compound, system, theory, remark, (0/-1) charge transition level above the VBM of 4H-SiC [eV], "0/-1 charge-transition level with respect to the 4H-SiC CBM, positive below it [eV]", "E(0/-1) − EV, with EV of amorphous SiO2 [eV]", E_CBM(a-SiO2) − ε(0/-1) [eV]
C interstitial near the nitrided SiO2/4H-SiC interface on the polar faces, "0.6 Å into the amorphous SiO2 from interface 2, the C face, (000-1), of 4H-SiC against nitrided SiO2, bonded to 2 C at charge +2, bonded to 1 C + 3 Si at charge -2", HSE06 hybrid DFT, one site in one model; one charge is only metastable; includes a wider rearrangement of the stack; its rebonding leaves an atom further out short of a bond; the defect moves or rebonds away from this site; not converged with the cell's size; its depth differs with its charge; this method missed its lab check, 3.95, -0.81, 6.23, 1.25